First-principles data

[MACE-MPA-0 (machine-learned potential)] BaIrO₆Pd (P312): heat of formation = -1.28 eV/atom